Simulation summary

According to DFT (PBE), a 2D sheet of SbAlSe2Te (on the lattice of SbGaSe2Te) has a workfunction of 5.33 eV. At the DFT (r2SCAN) level, the tantalum niobium carbide TaNb2C3 (Immm) (-1.5% uniaxial strain along [001]) shows a longest center-to-vertex distance in the Ta coordination polyhedron of 2.243 Å and an average transverse strain of 0.357 %. At the SevenNet-l3i5 (machine-learned potential) level, L21 AuCuZn2 (+2% uniaxial strain along [111], other dimensions held) shows an elastic strain energy of 2.428 meV/atom and an applied uniaxial stress (σ > 0 for tension) of 2.542 GPa. At the DFT (PBEsol) level, ScTi3C4 (Cmmm) (-3% biaxial strain in the (010) plane) shows a DOS within ~0.2 eV of E_F of 0.248 states/eV per atom, an elastic strain energy of 36.90 meV/atom and an average in-plane stress (σ_xx + σ_yy)/2 (tensile > 0) of -19.88 GPa.